DFT results

Task: estimate the r2SCAN on HSE06 geometries result for the B-O pair (B_Si–O_N) in β-Si3N4 (charge -1, spin 1/2, on the N site with 3 Si at a mean 1.74 Å, about C1 symmetry, nucleus: N with 3 Si at 1.71 to 1.74 Å, 2.86 Å from the atom with the most spin) (remark: this charge is never the stable one; in a test radical the isotropic part was over 25% off the all-electron value).
Answer: isotropic ¹⁴N hyperfine coupling a 19.6 MHz and axial ¹⁴N hyperfine coupling b (A∥ = a + 2b) 1.13 MHz

Q: What does DD-PBE0 on HSE06 geometries give for the vacancy-F pair (V_Ga–F_i) in GaN (charge -1, spin 1/2, about C1 symmetry, nucleus: N with 4 Ga at 1.94 to 1.96 Å, 2.92 Å from the atom with the most spin)?
A: The isotropic ¹⁴N hyperfine coupling a is 5.47 MHz, the axial ¹⁴N hyperfine coupling b (A∥ = a + 2b) is 2.18 MHz, the quadrupole coupling eQVzz/h of ¹⁴N is -0.10 MHz and the net spin on the atom (in its Voronoi cell) is 0.038 electrons.

Task: estimate the DFT-HSE06 result for Fe incorporated on the Si sublattice (Fe_Si) in Si2N2O in Cmc21 (charge 0, spin 2, about C1 symmetry, nucleus: N with 2 Si at 1.73 Å and 1 Fe at 1.81 Å, 1.81 Å from the atom with the most spin).
Answer: isotropic ¹⁴N hyperfine coupling a 2.28 MHz, axial ¹⁴N hyperfine coupling b (A∥ = a + 2b) -3.07 MHz, net spin on the atom (in its Voronoi cell) -0.048 electrons, net s spin on the atom (in its PAW sphere) 0.001 electrons and net p spin on the atom (in its PAW sphere) -0.051 electrons

Task: estimate the r2SCAN on HSE06 geometries result for N on O's site in hexagonal La2O3 in P-3m1 (charge 0, spin 1/2, on the O site with 6 La at a mean 2.73 Å, about D3d symmetry, nucleus: N with 6 La at 2.76 to 2.77 Å and 6 O at 3.14 to 3.15 Å, part of the defect and with the most spin) (remark: in a test radical the isotropic part was over 25% off the all-electron value).
Answer: isotropic ¹⁴N hyperfine coupling a 37.6 MHz and axial ¹⁴N hyperfine coupling b (A∥ = a + 2b) 35.9 MHz

Q: What does DD-PBE0 on HSE06 geometries give for O on N's site next to a vacancy of N in wurtzite AlN in P63mc (charge +1, spin 1/2, about Cs symmetry, nucleus: N with 4 Al at 1.88 to 1.89 Å, 4.75 Å from the atom with the most spin, mean of 2 alike)?
A: The isotropic ¹⁴N hyperfine coupling a is 12.1 MHz, the axial ¹⁴N hyperfine coupling b (A∥ = a + 2b) is 1.49 MHz, the quadrupole coupling eQVzz/h of ¹⁴N is 0.20 MHz and the net spin on the atom (in its Voronoi cell) is 0.033 electrons.

Task: estimate the PBEsol on HSE06 geometries result for the C-N pair (C_O–N_O) in monoclinic Ga2O3 (charge 0, spin 1/2, on the O site with 3 Ga at a mean 1.87 Å and the O site with 3 Ga at a mean 1.87 Å, about Cs symmetry, nucleus: N with 1 C at 1.43 Å and 3 Ga at 1.97 to 2.06 Å, part of the defect, 1.43 Å from the atom with the most spin) (remark: this charge is never the stable one).
Answer: isotropic ¹⁴N hyperfine coupling a 1.61 MHz, axial ¹⁴N hyperfine coupling b (A∥ = a + 2b) 7.55 MHz and net spin on the atom (in its Voronoi cell) 0.147 electrons

Task: estimate the PBEsol on HSE06 geometries result for N on O's site next to N on O's site in alpha-Al2O3 in R-3c (charge +2, spin 1, about C1 symmetry, nucleus: N with 1 N at 1.28 Å and 3 Al at 1.94 to 2.25 Å, part of the defect and with the most spin).
Answer: isotropic ¹⁴N hyperfine coupling a 5.34 MHz, axial ¹⁴N hyperfine coupling b (A∥ = a + 2b) -10.2 MHz, quadrupole coupling eQVzz/h of ¹⁴N -1.27 MHz and net spin on the atom (in its Voronoi cell) 0.754 electrons

Task: estimate the DFT-HSE06 result for the H-H pair (H_i–H_i) in hexagonal BN (at the measured lattice, charge -1, spin 1/2, about C2h symmetry, nucleus: N with 3 B at 1.44 to 1.45 Å, 3.49 Å from the atom with the most spin, mean of 2 alike) (remark: this charge is never the stable one).
Answer: isotropic ¹⁴N hyperfine coupling a 0.06 MHz, axial ¹⁴N hyperfine coupling b (A∥ = a + 2b) 0.25 MHz, quadrupole coupling eQVzz/h of ¹⁴N -0.13 MHz, field-gradient asymmetry η 0.17, net spin on the atom (in its Voronoi cell) 0.004 electrons and net p spin on the atom (in its PAW sphere) 0.003 electrons

Task: estimate the DFT-HSE06 result for the N-F pair (N_O–F_i) in low quartz (SiO2) (charge -1, spin 1/2, about C1 symmetry, nucleus: N with 2 Si at 1.69 to 1.73 Å, part of the defect and with the most spin).
Answer: isotropic ¹⁴N hyperfine coupling a 27.9 MHz, axial ¹⁴N hyperfine coupling b (A∥ = a + 2b) 40.2 MHz, quadrupole coupling eQVzz/h of ¹⁴N 5.11 MHz, field-gradient asymmetry η 0.53, net spin on the atom (in its Voronoi cell) 0.848 electrons and net s spin on the atom (in its PAW sphere) 0.021 electrons

Q: What does DD-PBE0 on HSE06 geometries give for N on O's site next to Si on Ga's site in InGaZnO4 in P2/m (Ga and Zn ordered in rows, charge +1, spin 1/2, on the O site with 2 Ga and 2 Zn at a mean 2.03 Å, about C1 symmetry, nucleus: N with 1 Si at 1.76 Å, 1 Ga at 1.99 Å and 1 Zn at 2.04 Å, part of the defect and with the most spin)?
A: The isotropic ¹⁴N hyperfine coupling a is 32.9 MHz, the axial ¹⁴N hyperfine coupling b (A∥ = a + 2b) is 39.2 MHz, the quadrupole coupling eQVzz/h of ¹⁴N is 4.30 MHz and the net spin on the atom (in its Voronoi cell) is 0.827 electrons.

Q: What does DFT-HSE06 give for N on O's site in HfZrO4 in Pc (polar orthorhombic phase, Hf and Zr in alternate (001) planes, charge 0, spin 1/2, on the O site with 2 Hf and 1 Zr at a mean 2.11 Å, about C1 symmetry, nucleus: N with 2 Hf at 2.10 to 2.18 Å and 1 Zr at 2.20 Å, part of the defect and with the most spin) (remark: this charge is never the stable one)?
A: The isotropic ¹⁴N hyperfine coupling a is 18.5 MHz, the axial ¹⁴N hyperfine coupling b (A∥ = a + 2b) is 36.9 MHz, the quadrupole coupling eQVzz/h of ¹⁴N is 6.07 MHz, the field-gradient asymmetry η is 0.15, the net spin on the atom (in its Voronoi cell) is 0.841 electrons and the net s spin on the atom (in its PAW sphere) is 0.017 electrons.